LiYS2 in I-42d
functional: DFT-PBEsol
remark: without LO-TO splitting
highest zone-center phonon frequency: 329 cm⁻¹